DFT results

[PBEsol] MnPtCuAl (110) surface in #216, 4.2 Å slab: work function = 4.47 eV
[r2SCAN+SOC] LaAu₂Zn₂ (100) surface in #139, 4.1 Å slab: work function = 3.84 eV
[MVS] Mg₄PtSi₂ (112̄0) surface in #166, 8.8 Å slab: work function = 3.98 eV
[LDA] CoSeS in P3m1, sheet, 3 layers (remark: doubtful): work function = 5.47 eV
[PBEsol] Mg6AuGa, (100) film, about 7 Å thick ({110} on the underlying tetragonal axes), with Al for the outermost Mg: work function = 4.34 eV
[rev-vdW-DF2] VW4Si3 in I4/mcm, (101) surface, 10.7 Å film: work function = 4.73 eV
[PBEsol] Hf₄TiC₂N₃ (010) surface in #71, 9.0 Å slab: work function = 2.96 eV
[optB88-vdW] Mg₄La₂IrRh (010) surface in #38, 8.3 Å slab: work function = 3.42 eV